Computed values

K2Na2W3MoO12 (space group Amm2) by r²SCAN+U => absolute value of the nuclear quadrupole coupling constant of sodium 0.241 MHz, highest Na NQR frequency 0.123 MHz